formula & space group & system & method & remark & result & experiment \\
\hline
InGa$_2$N$_3$ (indium gallium nitride) & Cmc2$_1$ & - & r2SCAN & signs depend on the cell's orientation & second-harmonic generation coefficient d31 -0.44 pm/V & - \\
Sr$_2$GaAlSe$_5$ (strontium gallium aluminum selenide) & Cmc2$_1$ & - & r2SCAN+rVV10 & - & square root of the per-axis mean-square displacement (MSD) of Sr at 298 K 0.110 Å; square root of the per-axis mean-square displacement (MSD) of Ga at 298 K 0.099 Å; square root of the per-axis mean-square displacement (MSD) of Al at 298 K 0.108 Å; square root of the per-axis mean-square displacement (MSD) of Se at 298 K 0.104 Å & - \\
CaGeSiO$_5$ & C2/c & antisite Si on the Ge sublattice, at the defect's most favorable μ limit & r2SCAN with HSE06 band edges & - & formation energy at the VBM for charge state +1 -0.65 eV; formation energy at the VBM for charge state 0 0.59 eV & - \\
C$_{20}$H$_{13}$N$_3$OS & P$\bar{1}$ & - & r2SCAN+rVV10 & - & mean net atomic charge of H from Bader analysis 0.05 e & - \\
ZrTe$_3$(001) [P2$_1$/m] on SiO$_2$(100) [I$\bar{4}$2d] & - & - & r2SCAN+rVV10 & this method failed a lab check: work of separation & work of separation per unit area 0.18 J m-2 & - \\
Bi$_2$O$_5$Te & Aem2 & Fe-on-Te substitution, at the defect's most favorable μ limit & r2SCAN+rVV10 with HSE06 band edges & - & formation energy at the VBM for charge state +2 -0.41 eV; formation energy at the VBM for charge state +1 1.67 eV & - \\
LaSb$_3$O$_9$ & Cmcm & vacancy on the La sublattice, at the defect's most favorable μ limit & r2SCAN with HSE06 band edges & - & formation energy at the VBM for charge state +3 5.08 eV & - \\
SrCa5 & Cm & - & r2SCAN & - & Sr 4d partial density of states at the Fermi level per eV per Sr atom 0.35; Ca 3d partial density of states at the Fermi level per eV per Ca atom 0.22 & - \\
rhombohedral cuprous ferrite & - & - & PBE0 & - & formation energy per atom -1.3 eV per atom & formation enthalpy -512.9 kJ/mol (298 K) \\
DyO$_2$H$_2$Cl & P2$_1$/m & 300 K & r2SCAN+rVV10 & - & c-axis lattice thermal conductivity of a single 100 nm grain 2.0 W/(m·K) & - \\
Li$_4$AlCr$_3$O$_8$ (lithium aluminum chromium oxide) & P2/m & - & r2SCAN & - & Neel temperature 99 K; min. magnon speed 1.9 km s⁻¹ & - \\
Fe2Rh5Ir2 & P-1 & - & r2SCAN & - & Fe quadrupolar asymmetry parameter η$_Q$ 0.33; iridium electric field gradient (V$_{zz}$) 1.96 ×10²¹ V/m²; Ir quadrupolar asymmetry parameter η$_Q$ 0.65; unsigned quadrupole coupling constant (QCC) of Ir 38.7 MHz; highest-frequency Ir NQR line 20.7 MHz & - \\
YbSbO3 & R-3 & - & HSE06 & - & calculated direct gap E$_g$^dir 3.29 eV & - \\
CuInTe$_2$ (copper indium telluride) & I$\bar{4}$2d & Mg-on-Cu substitution, at the defect's most favorable μ limit & r2SCAN+rVV10 with HSE06 band edges & further charges may be stable & formation energy at the VBM for charge state -1 2.76 eV & - \\
Sc-Pd-Au compound Sc$_4$Pd$_3$Au$_2$ & C2/m & 197Au Mössbauer resonance & r2SCAN & - & Au Mössbauer ΔE$_Q$ -1.00 mm/s; gold electric field gradient (V$_{zz}$) -9.40 ×10²¹ V/m²; Au quadrupolar asymmetry parameter η$_Q$ 0.15 & - \\
RuTe$_2$ (ruthenium ditelluride) & Pa$\bar{3}$ & - & HSE06+SOC & - & σ/τ (undoped, 600 K) 0.0099 ×10¹⁸ per Ω m s; σ/τ (undoped, 900 K) 0.18 ×10¹⁸ per Ω m s & - \\
MnAuAl2 & P4/mmm & - & r2SCAN+SOC & - & orbital moment per Mn atom (M ∥ c) 0.015 μB; μ$_{orb}$ of Mn (spins ∥ a) 0.019 μB & - \\
YSnF$_7$ (yttrium tin fluoride) & P2$_1$/c & electron transport & r2SCAN+SOC & - & Seebeck coefficient S at T = 300 K and doping concentration 1e+21 cm⁻³ -18 μV/K & - \\
Fe-Al compound Fe$_5$Al$_2$ & R$\bar{3}$m & - & r2SCAN & - & hyperbolic bandwidth 0.00 eV & - \\
RbBaCrH$_6$ (rubidium barium chromium hydride) & F$\bar{4}$3m & - & r2SCAN+SOC & - & magnetocrystalline anisotropy energy per unit volume -0.0077 MJ/m³; magnetocrystalline anisotropy (MCA) -0.0066 meV per magnetic atom & - \\
a-Si$_2$N$_2$O & - & Pd-on-Si substitution & HSE06 & this method failed its lab check in oxides; a learned potential made the glass & standard deviation of the (0/-1) charge transition level above the VBM across sites 0.44 eV & - \\
Rh-Ir-Bi compound RhIrBi$_6$ & P$\bar{1}$ & 193Ir Mössbauer resonance & r2SCAN+rVV10 & - & Ir Mössbauer ΔE$_Q$ -1.54 mm/s; iridium electric field gradient (V$_{zz}$) -9.56 ×10²¹ V/m²; Ir quadrupolar asymmetry parameter η$_Q$ 0.54 & - \\
Fe$_4$Co$_8$GaGe$_3$ (iron cobalt gallium germanide) & R$\bar{3}$m & - & r2SCAN+SOC & - & magnetocrystalline anisotropy energy per unit volume -0.013 MJ/m³; magnetocrystalline anisotropy (MCA) -0.0012 meV per magnetic atom & - \\
Ba-Ca-Ag compound Ba$_4$CaAg & P4/mmm & - & r2SCAN & - & cohesive energy 2.27 eV per atom; electronic DOS g(E$_F$) 0.55 per eV per atom; band value of the electronic specific heat coefficient 7.86 mJ/(mol K²); density ρ 3.79 g/cm³ & - \\
BaAuSb$_2$ (barium gold antimonide) & Cmcm & 197Au Mössbauer resonance & r2SCAN+rVV10 & - & Au Mössbauer ΔE$_Q$ 0.69 mm/s; gold electric field gradient (V$_{zz}$) 6.50 ×10²¹ V/m²; Au quadrupolar asymmetry parameter η$_Q$ 0.17 & - \\
C$_{18}$H$_8$S$_6$ & P2$_1$/c & - & r2SCAN+rVV10 shifted to the HSE06 gap & - & photovoltaic efficiency limit of a 0.5 μm film from direct optical transitions 14.4 % & - \\
Rb$_2$BiMoO$_8$P & Ibca & 300 K & r2SCAN & - & upper cut-off frequency enclosing 90% of the integrated spectral thermal conductivity κ(ω) 784 cm⁻¹ & - \\
SrMoN$_3$ (strontium molybdenum nitride) & P1 & vacancy on the N sublattice, 1a site (0.65, 0.38, 0.68), in equilibrium with the host's decomposition products & r2SCAN with HSE06 band edges & further charges may be stable & formation energy at the VBM for charge state +2 -1.65 eV & - \\
rhombohedral BaTiO3 & R3m & interstitial Cu & r2SCAN with HSE06 band edges & further charges may be stable & zero-phonon line for electron capture in charge state +3 2.50 eV; d$_{FC}$ (electron capture, initial charge state +3) 0.89 eV; peak emission energy E$_{em}$ for electron capture at charge +3 (if radiative) 1.61 eV; 300 K emission peak width (FWHM) for capture of a CBM electron by the +3 charge state 0.62 eV & - \\
Li$_2$B$_2$O$_8$H$_4$ & P2$_1$/c & 300 K & r2SCAN+rVV10 & - & κ$_L$,a 2.6 W/(m·K) & - \\
ordered Sn$_{0.5}$Ge$_{0.5}$Te & Pnma & electron transport & r2SCAN+SOC & The undoped crystal's own electrons and holes change the coefficient by 10 μV/K or more up to 10¹⁸ per cm³ at 300 K, up to 10¹⁹ at 600 K and up to 10²⁰ at 900 K, and the second set's often at heavier doping and lower temperature too. Those values hang on the gap, and on giving electrons and holes the same relaxation time. r2SCAN usually makes a gap too narrow. HSE06 gives these bands a gap of 0.47 eV & Seebeck coefficient S at T = 600 K and doping concentration 1e+18 cm⁻³ -123 μV/K; Seebeck coefficient S at T = 600 K and doping concentration 1e+19 cm⁻³ -239 μV/K; Seebeck coefficient S at T = 600 K and doping concentration 1e+20 cm⁻³ -166 μV/K; Seebeck coefficient S at T = 600 K and doping concentration 1e+21 cm⁻³ -65 μV/K & - \\
CsHgRhF$_6$ (cesium mercury rhodium fluoride) & P312 & - & r2SCAN & - & mercury electric field gradient (V$_{zz}$) 16.3 ×10²¹ V/m²; Hg quadrupolar asymmetry parameter η$_Q$ 0.00 & - \\